loss of Br⁻ from CCl2BrI on gas-phase electron attachment to leave neutral CCl2I by B2GP-PLYP-D3(BJ)//ωB97X-D3(BJ) (remark: not checked against measurements) → Eth (thermochemical, 0 K) -1.04 eV
180° domain wall on the (100) plane of Pca2_1 Hf0.5Zr0.5O2, with the tetragonal pattern kept and the polar layers shifted by half a cell, cations ordered in planes that alternate along c by r2SCAN+rVV10 (remark: not checked against measurements) → domain wall energy per unit area 434.1 mJ/m², domain-wall migration barrier for a one-step shift of the whole wall, with O staying in its cation tetrahedron 6.2 mJ/m², polarization change across the domain wall, O staying in its cation tetrahedron 107.8 μC cm⁻², excess length normal to the domain wall 12 pm
gas-phase dissociation CH2Ph → C7H6 (SMILES [CH]c1ccccc1) + H, parent molecule: benzyl radical by r2SCAN-D4//ωB97X-D3(BJ) (remark: not checked against measurements; a ground state's spin is unsure) → bond dissociation energy at 0 K 4.55 eV
(2×1) reconstruction of clean Si(001), band of the scissor of SiH2 bonded to two Si (one mode per cell) at the reacting site after the step SiH2(g) → SiH2* (at the two atoms of one dimer (bare Si and bare Si)), in-plane cell area of 2.4 nm² by rev-vdW-DF2 (remark: not checked against measurements; the product may have lower forms) → out-of-plane IR intensity per cell 58 km/mol
gas-phase reaction Hf(CH3O)(MeCp)2(CH3) + Si(OH)(NH2)3 → Hf(OSi(NH2)3)(CH3O)(MeCp)2 + CH4, second reactant: a molecular model of a silanol on nitride; surface modeled: silicon nitride by PW6B95-D3(BJ)//ωB97X-D3(BJ) (remark: not checked against measurements) → ΔH_rxn at 298 K -188.4 kJ mol⁻¹
InGaZnO4 quenched into the amorphous state at 3 K ps⁻¹, O atom (bonded to 3 In and 1 Ga; 3.26 Å from the defect) at interstitial H (charge +1; as a hydroxyl; nearest metals Zn at 2.3 Å, In at 2.7 Å, In at 2.7 Å, In at 2.8 Å and Zn at 3.0 Å) by r²SCAN (remark: not checked against measurements; a learned potential made the glass; without the cell's charged background, about 0.2 eV higher per unit of positive charge; with the core hole its sign may differ) → initial-state O 1s core-level binding energy shift relative to the O average in the defect-free film 0.40 eV, change in the atom's initial-state O 1s binding energy on introducing the defect -0.03 eV
disordered RuO2 on Ru(0001) with an OH density of 3.8 nm⁻² (ruthenium native-oxide model), HfCl4 adsorbed on a full inhibitor layer of acetic acid (bound by AcOH + OH* → C2H3O2* + H2O; 3.8 per nm²), less one molecule per cell,, A = 1.57 nm² per cell by transition-state theory on rev-vdW-DF2//r2SCAN+rVV10 (remark: not checked against measurements; a better pose may have been missed; its electronic state is in doubt; one patch of a glass that a learned potential made; the reference layer relaxed to a lower form; with estimated vibrations) → Arrhenius activation energy Ea,des for desorption of the intact molecule, T = 250 °C 1.35 eV, log10 of the first-order rate constant for molecular desorption in s⁻¹ at 150 °C 2.6, log10 of the first-order rate constant for molecular desorption in s⁻¹ at 250 °C 5.7, log10 of the first-order rate constant for molecular desorption in s⁻¹ at 350 °C 7.8
non-crystalline In–Ga–Zn oxide with [In]:[Ga]:[Zn] = 1:3:2, Ga atom (neighbours O at 1.86, 1.86 and 1.89 Å; nearest metal Ga at 3.08 Å; 1.73 Å from the defect) with the most spin in its sphere at an O vacancy (charge +1; the missing O was bonded to 1 In, 1 Ga and 1 Zn; nearest metals Ga at 1.7 Å, Zn at 2.0 Å, In at 2.5 Å, Ga at 3.1 Å and In at 3.5 Å) by LAK on r2SCAN geometries (remark: not checked against measurements; a learned potential made the glass; the isotropic part lacks core polarization; this form is never the stable one in HSE06) → ⁶⁹Ga isotropic hyperfine coupling constant 1534 MHz, smallest-magnitude principal value of the ⁶⁹Ga hyperfine tensor 1469 MHz, intermediate-magnitude ⁶⁹Ga A-tensor principal component 1470 MHz, principal ⁶⁹Ga HFCC (largest in magnitude) 1663 MHz